Calculated properties

1T-PdSe2 (space group P-3m1), started as C2/m by BLYP (remark: doubtful: it includes the strain energy of another functional's geometry) -> ΔE relative to Pnnm -12.86 meV atom⁻¹
hexagonal CN (space group P6$_3$mc) by HSE (remark: doubtful: it includes the strain energy of another functional's geometry) -> ΔE relative to Pnnm 1935 meV atom⁻¹